formula, system, method, remark, log10 of the uptake rate on Ru(0001) over that on H-terminated SiC (150 °C), log10 of the uptake rate on Ru(0001) over that on H-terminated SiC (250 °C), log10 of the uptake rate on Ru(0001) over that on H-terminated SiC (350 °C)
"bare Ru(0001) versus 4H-SiC(0001), with one H on each top Si atom", "initial uptake of bis(cyclopentadienyl)ruthenium with no inhibitor, gas-phase precursor at a pressure of 10 Pa", transition-state theory on rev-vdW-DF2//r2SCAN+rVV10 (no better than guessing on published processes), "this method missed its lab check on sticking probabilities; first steps on ideal surfaces, not a film's selectivity; this approach missed its lab check on selectivity; uptake on H-terminated SiC may be too high; uptake on Ru(0001) may be too high", 35.2, 29.0, 24.9